Computed values

r²SCAN with HSE06 band edges predicts that a N dopant on an O site (NO) in B-ditantalum pentoxide [C2/c, #15] (site 8f at 0.11 0.45 0.97) has a unpaired electrons (charge +3) of 0.00, a unpaired electrons (charge +2) of 1, a unpaired electrons (charge +1) of 0.00 and a unpaired electrons (charge -1) of 0.00. r2SCAN predicts that the (001) surface of florenskyite (TiFeP) (terminated by Fe over P) has a surface energy of 2.27 J/m2. r²SCAN with HSE06 band edges predicts that Se on Zn's site in ZnRh2Se4 [Fd-3m] (remark: further charges may be stable) has a transition level above valence band (+2/0) of 0.20 eV and a transition level below conduction band (+2/0) of 1.13 eV. r2SCAN predicts that BaAuSeF(111) [Cmme, #67] (terminated by half a layer of Au over Se) has an outer atoms move out from slab middle (Au) of 0.09 Å. r²SCAN with HSE06 band edges gives a B dopant on a Ge site (BGe) in Ga2GeSe [I-42d, #122] (in the growth that favours it most) a formation energy with Fermi level at valence band top (charge 0) of 1.50 eV and a formation energy with Fermi level at valence band top (charge -1) of 1.53 eV. r²SCAN on a learned potential's paths gives B diffusion via vacancies in AlB2-type manganese diboride [P6/mmm, #191] (path: the easiest) a migration barrier of 0.98 eV. r²SCAN+rVV10 predicts that C2H7GdO8S(01-1) [P-1, #2] (terminated by H (out of HO) over H (out of GdC2H2O2), O, O, H, H, H, GdC2HO2 (out of GdC2H2O2), O (out of HO) and O) has a surface energy of 0.46 J/m2. HSE06 gives the Sr–Al complex (SrLa–AlLa) in hexagonal lanthanum sesquioxide [P-3m1, #164] (remark: shallow levels aren't counted) a lowest stable charge of -1 e. PBE0 gives the Ga–Ga complex (GaMg–GaMg) in magnesium monoxide (MgO) [Fm-3m, #225] a transition level above valence band (+2/0) of 5.64 eV and a transition level above valence band (0/-2) of 6.34 eV. r2SCAN gives the (110) surface of alpha-P3N5 [C2/c] (ending in half a plane of P2N4 over P) an outer atoms move out from slab middle (P) of -0.40 Å and an outer atoms move out from slab middle (N) of -0.15 Å. r²SCAN+U predicts that the zinc molybdenum oxide ZnMo2O4 [Fd-3m, #227] has a volume of 12.0 Å³/atom. r2SCAN predicts that the (100) surface of SrCu2SiS4 [I-42m] (ending in 2 S over SrCu2Si) has an outer atoms move out from slab middle (S) of 0.07 Å. r²SCAN with HSE06 band edges gives a Sn dopant on a Bi site (SnBi) in bismuth gallium oxide Bi25GaO39 [P1, #1] (site 1a at 0.25 0.07 0.58, in the growth that favours it most) a formation energy with Fermi level in mid gap of 1.06 eV. HSE06 gives the (011) surface of Y3TaO7 [Cmcm] (ending in O over 2 O, from the bulk band edges) an electron affinity of 1.87 eV. r2SCAN predicts that CuGa3P2Se2(114) [P-4m2, #115] (terminated by CuGa3P2Se2 over CuGa3P2Se2) has a tensile surface stress averaged over directions of 0.6 N/m. r²SCAN with HSE06 band edges gives a Fe dopant on a Hf site (FeHf) in hafnium oxysulfide (HfOS) [P213, #198] an emission width at 300 K (hole capture at charge -2) of 0.39 eV.